DFT results

DFT-r2SCAN run on InP [F-43m], ordered alloy with bismuth at a site fraction x = 1/8 on the phosphorus sublattice, F-43m In8P7Bi cell, zero net charge, (111)[11-2] shear deformation with all other strains free to relax finished: change in volume when sheared to 21% strain = -1.5 %, change in volume when sheared to 22.8% strain = -1.8 %, change in volume when sheared to 24.5% strain = -2.2 %, change in volume when sheared to 26.2% strain = -2.6 %, change in volume when sheared to 28% strain = -3.2 %, change in volume when sheared to 31.5% strain = -4.4 %